Calculated properties

Formula, Symmetry, Case, Functional, Remark, Result
α-Ge, -, "C in an interstitial position (C(i)), net charge: +1, unpaired electrons: 1", r2SCAN + T-matrix, "not checked against measurements; leaves out scattering by the defect's spin or reorientation; rough, as its electronic state depends on the k-points", lowest phonon scattering resonance frequency (sharp or broad) from phase-shift analysis 1.7 THz
(101)-oriented α-cristobalite SiO2 with a single-silanol surface concentration of 4.9 × 10¹⁴ cm⁻², -, "O atom (in C4H13N2O3Si; bonded to 2 O) of the adsorbed product of the step O-SiH(NMe2)2* + O3 → O-Si(NMe2)2(OOOH)* (earlier: SiH(NMe2)3 binds at O-H and loses NMe2 as HNMe2), surface concentration Γ = 0.61 nm⁻²", r2SCAN ΔSCF on r2SCAN+rVV10 geometries, "not checked against measurements; the product may have lower forms; less sure, as electrons probably drifted into a level that the hole pulls down", O 1s chemical shift relative to O with 2 O neighbors in gas-phase O3 -6.67 eV; final-state shift ΔEf of the O 1s level relative to O bonded to 2 O in gaseous O3 -2.40 eV
the reaction Rh(cyclo[CH2CHCHCHCHCH])(MeCp)* → Rh(MeCp)* + cyclo[CH2CHCHCHCHCH]* on Rh(100), -, -, rev-vdW-DF2, "this method puts whole depositions too far uphill; a bond is so stretched that an adsorbate may be little more than its pieces; a ligand is bound by another atom than usual; an adsorbate's ring lies on the surface, and has nearly left its metal", ΔE_rxn (species adsorbed separately) -0.47 eV
"a 6-atom Sn cluster on W(110), with half a layer of O in threefold hollows (2×1)", -, "lowest form found, unreacted with the surface", r2SCAN+rVV10, "this method missed its lab check; a larger cell may hold a lower, longer shape; the flat form isn't level", "E_frag (4 + 2 atoms, fragments adsorbed) 0.18 eV"
amorphous ternary oxide containing gallium and zinc in a mole ratio of 2 to 1, -, "O atom (bonded to 1 Ga and 2 Zn at 1.80 to 1.97 Å), pristine structure from quench run 3", DFT (r2SCAN), such values missed their lab check; a learned potential made the glass, C_Q (e²qQ/h) of ¹⁷O 5.71 MHz; electric-field-gradient (EFG) asymmetry η 0.41
amorphous In-Ga oxide (In:Ga = 3:1), -, "O atom (bonded to 3 In and 1 Ga at 1.97 to 2.29 Å), defect-free, quenched sample 7", DFT (r2SCAN), such values missed their lab check; a learned potential made the glass, C_Q (e²qQ/h) of ¹⁷O 2.74 MHz; electric-field-gradient (EFG) asymmetry η 0.55
gas-phase oxygen transfer Ir(hfac)(CO)2 + N2O → IrO(hfac)(CO)2 + N2, -, hfac: hexafluoroacetylacetonate, ωB97M-V//ωB97X-D3(BJ), this method missed its lab check on activation energies; a far lower saddle may exist, H(TS) − ΣH(isolated starting reactants) at 298 K for step 1 of 2 on the singlet path 179.9 kJ/mol
MgZn3Se4, P-43m, "vanadium (V, which isn't a vacancy) on Zn's site, an ordered alloy, in the growth that favours it most, with chemical potentials relative to the elements of -0.44 eV for V and 0 eV for Zn", r2SCAN with HSE06 band edges, an unsure finite-size correction; not checked against measurements, ΔEf(q = +3) with the Fermi energy at the VBM 0.11 eV
ZrB2, P6/mmm, "AlB2-type, uniaxial tension along [10-10], other stress components relaxed", RPBE, the same calculation in r2SCAN missed its lab check, ideal tensile strength σ_ideal at the first Cauchy stress maximum 30.0 GPa
amorphous ternary oxide containing indium and gallium in a mole ratio of 1 to 2, -, metal with a share of the trapped electrons at interstitial H (charge -1; with two electrons trapped on metals), HSE06 ΔSCF on r2SCAN geometries, "not checked against measurements; a learned potential made the glass; without the cell's charged background, about 0.2 eV higher per unit of positive charge; some sites aren't minima in HSE06; most sites include a lasting rearrangement of the glass; most sites are probably less stable than at charge +1", Ga 2p core-level shift (CLS) averaged over 19 Ga sites and referenced to the mean Ga binding energy in the defect-free film -0.48 eV; minimum Ga 2p core-level binding-energy shift over 19 Ga sites (relative to the Ga mean in the defect-free film) -0.88 eV; Ga 2p core-level binding energy shift relative to the Ga average in the defect-free film (maximum over 19 sites where the atom is Ga) 0.01 eV
"two-layer PtSSe on ZrS2 heterostructure in the AbC BaC stacking, with S-Pt-Se sequence from the bottom in the top layer", -, "site order bottom to top, uppercase = anion, coherently strained layers", r2SCAN+rVV10, not checked against measurements, calculated band gap 0.94 eV
gas-phase ligand-exchange reaction BBr(CH2CH3)2 + Zn(C2H5)2 → B(CH2CH3)3 + Zn(C2H5)Br, -, -, CCSD(T)//ωB97X-D3(BJ), not checked against measurements, enthalpy change from reactants to products at 298 K -88.7 kJ/mol
reaction Ru(CH3)Cp(CO)2* → Ru(CH3)Cp(CO)* + CO* on Ru(0001) precovered with 7.5 NH per nm², -, supercell area of 1.59 nm², r2SCAN+rVV10//rev-vdW-DF2, the same calculation in rev-vdW-DF2 missed its lab check on clean surfaces' barriers; the layer has a lower arrangement that the search missed, "transition-state energy relative to the adsorbed reactant 0.23 eV; transition-state level on the energy profile, with the gas-phase reactant as zero -2.54 eV; change in transition-state energy from the clean surface, with both energies relative to the gas 0.58 eV"
Si3H8* → SiH3SiH2* + SiH3* on tetragonal WSi2(112) (Si-terminated) with 6.4 Br/nm² preadsorbed, -, supercell area of 1.24 nm², rev-vdW-DF2, "this method missed its lab check on clean surfaces' barriers; the surface itself rearranges; the layer has a lower arrangement that the search missed; the layer rearranges into a higher form than its reference, and a lower one may exist; DFT didn't follow the whole path", transition-state energy relative to the adsorbed reactant 1.66 eV
activated complex through which VCl4 and Al(C2H5)3 exchange ligands in the gas phase to form V(C2H5)Cl3 and Al(C2H5)2Cl, -, doublet pathway, ωB97X-D3(BJ), -, breaking V–Cl bond length 2.18 Å; V-Cl Mayer bond order (breaking bond) 1.00; breaking Al–C bond length 1.98 Å; Al-C Mayer bond order (breaking bond) 0.97; r(V–C) for the bond being formed 3.24 Å; Mayer bond order of the forming V-C bond 0.08
amorphous ternary oxide containing indium and gallium in a mole ratio of 1 to 5, -, "O vacancy holding one H (charge 0; as H on metal; the missing O was bonded to 1 In and 2 Ga; nearest metals Ga at 1.9 Å, In at 2.2 Å, Ga at 2.3 Å, Ga at 3.1 Å and Ga at 3.5 Å)", DFT (r2SCAN), not checked against measurements; a learned potential made the glass; this form is never the stable one in HSE06, "standard deviation of the full EPR spectrum due to In, Ga and H hyperfine splittings 382.2 mT; standard deviation of the full EPR spectrum due to In, Ga and H hyperfine splittings excluding the largest-contributing nucleus 23.0 mT; spin participation ratio (as a fraction of a cell of about 180 atoms) 0.039"
an O vacancy with added 2 H near the interface of amorphous HfO2 on monolayer WS2, -, 1.1 Å into the amorphous HfO2 from interface 1, HISS, one site in one model; one charge is only metastable; the passivant doesn't stay bonded at the defect; the defect moves or rebonds away from this site; the same calculation in HSE06 missed its lab check, energy separation from the monolayer WS2 VBM up to the (+4/+3) transition level 3.20 eV
intermediate minimum on the potential energy surface for the gas-phase oxidative addition RuH2(PF3)3 + SiH4 → RuH3(SiH3)(PF3)3, -, "singlet state, after bond formation but before bond cleavage", ωB97M-V//ωB97X-D3(BJ), not checked against measurements, "H_rel (298 K, separated reactants as zero) -124.2 kJ/mol"
As2Se3, C2/m, "Cd on As's site, on the 4i site with 6 Se neighbours at a mean 2.68 Å, with the pure elements as reservoirs", r2SCAN+rVV10 with HSE06 band edges, not checked against measurements, formation energy ΔEf with the Fermi level at the center of the bandgap -0.94 eV; favored charge state for the Fermi level at the gap center -1 e
anatase TiO2(001) hydroxylated to 4.7 terminal OH groups/nm², -, "surface O atom (bonded to H and Ti, and to Hf of the adsorbate; 0.5 Å above the adsorbate-free surface's top heavy atom) beside intact adsorbed HfCl4, surface concentration Γ = 0.78 nm⁻²", HSE06 ΔSCF on r2SCAN+rVV10 geometries, "its lab check passed, but had no case like this; the real surface's full reconstruction is left out", "O 1s binding energy (referenced to the vacuum level of the adsorbate-free surface, calibrated to one measured line) 537.76 eV; O 1s binding energy shift relative to the substrate peak 2.00 eV"
cubic Y2O3, Ia-3, "Si on Y's site next to interstitial O, charge -1, C1 symmetry", DFT (r2SCAN), -, average distance between the defect Si atom and 4 neighboring O atoms 1.647 Å; minimum O-Si bond distance at the defect site 1.626 Å; net integrated spin magnetization 0 μB
zincite (ZnO), -, "K on Zn's site, charge -1, no free-carrier scattering, 1e20 defects/cm³", PBEsol (partly with r2SCAN force constants) + T-matrix and Boltzmann transport, the same calculation in r2SCAN missed its lab check on dopants that give free carriers; the defect's scattering is probably a little low, mean defect scattering rate of 1.5 THz phonons 13 ns⁻¹; mean defect scattering rate of 2 THz phonons 74 ns⁻¹; mean defect scattering rate of 3 THz phonons 50 ns⁻¹; mean defect scattering rate of 4 THz phonons 38 ns⁻¹
gas-phase reaction Hf(OH)I3 + H2O → Hf(OH)2I2 + HI, -, -, ωB97X-D3(BJ), -, reaction entropy change ΔS at 298 K and a pressure of 1 bar 12.3 J/(mol K); ZPE contribution to the enthalpy of reaction -10.5 kJ/mol
bare Pt(111), -, "reaction Et* + H* → C2H6 (ligand's removal by adsorbed hydrogen; following C2H6 → Et* + H*), 1.07 nm² cell", r2SCAN+rVV10, not checked against measurements; its electronic state is in doubt, activation energy barrier (Ea) 0.86 eV; reverse barrier from the adsorbed products 0.56 eV